[r2SCAN meta-GGA] InAlO3 [R3m]: formation energy = -2.6 eV per atom
[OFR2] ScAg2Sb [P4/mmm]: formation energy = -0.4 eV per atom
[optPBE-vdW] La4SeO3 [Pm-3m]: formation energy = -2.5 eV per atom
[SevenNet-0 (machine-learned potential)] Pt2AgB [P-3m1]: formation energy = -0.1 eV per atom
[BLYP] MoNi2Ru [P4/mmm]: formation energy = 0.1 eV per atom
[PBEsol+D3(BJ)] Ag2HgGeS2Te2 [Fmm2] (remark: doubtful: it includes the strain energy of another functional's geometry): formation energy = -0.1 eV per atom
[r²SCAN+rVV10] MnInNO [Pmc2_1] (remark: not the ground state; doubtful: it includes the strain energy of another functional's geometry): formation energy = -0.9 eV per atom
[PET-OMat-S (machine-learned potential)] La2NiZnC [P4/mmm]: formation energy = -0.3 eV per atom
[MACE-MPA-0 (machine-learned potential)] Ba2Mg2AlGa5 [C222]: formation energy = -0.4 eV per atom
[HSE06 hybrid DFT] MgV2O6 [C2/m]: formation energy = -2.5 eV per atom [experimental value: formation enthalpy = -526.19 kcal/mol (298 K)]
[HSE06 hybrid DFT] YCuOSe [P4/nmm]: formation energy = -2.2 eV per atom
[LAK] GeSSe [Cc]: formation energy = -0.4 eV per atom